First-principles data

2H-tungsten diselenide (space group P6_3/mmc), neutral V_W, 24-atom supercell | PBE+D3(BJ) | avg. 1NN radial relaxation around the defect (+ outward, − inward): -0.038 Å | displacement d_max of the most displaced host atom: 0.050 Å
CaSiGe (space group R3m) | GGA-PBEsol | lowest ω_opt(Γ) (< 0 if imaginary): 150.0 cm-1
WGeSi (space group I4mm), Sn_Ge, sublattice concentration 1/9 | r²SCAN | density of electronic states g(E) within roughly 0.4 eV on either side of the Fermi level: 0.156 states/eV per atom
Zr2PtZn (space group P4mm), Al_Zn, Al doping level: 12.5% | GGA-PBEsol | density of electronic states g(E) within roughly 0.4 eV on either side of the Fermi level: 0.592 states/eV per atom
fluorite-type lutetium dihydride, Ti_Lu, sublattice concentration 1/8 | optB88-vdW (remark: doubtful: it includes the strain energy of another functional's geometry) | substitution energy E_sub: 1.1 eV
hcp Ag (space group P63/mmc), (11-20) surface, 4.4 Å film | GGA-PBE (remark: doubtful) | density of electronic states g(E) within roughly 0.2 eV on either side of the Fermi level: 0.314 states/eV per atom
TiAl (space group P-6m2), (11-20) surface, 8.5 Å film | r²SCAN | density of electronic states g(E) within roughly 0.2 eV on either side of the Fermi level: 0.760 states/eV per atom
PdSeS (space group P21/c), Ir substituting for Pd (site 2 of 2), 25% Ir | GGA-PBEsol | average distance from the dopant site to its 4 nearest neighbors: 2.362 Å | per-atom volume change ΔV/V0: -7.362 %
Ga3Al2P4As (space group R3m) | GGA-PBE | lowest ω_opt(Γ) (< 0 if imaginary): 50.12 cm-1
SnGeSi4O12 (space group C2) | HSE | computed energy gap: 5.6 eV
InGa2ScO6 (space group Cm) | GGA-PBEsol | mean atomic volume: 12 Å^3/atom
HfZr2WO8 (space group P-4m2) | r2SCAN+D3(BJ) | ΔHf: -3.2 eV/atom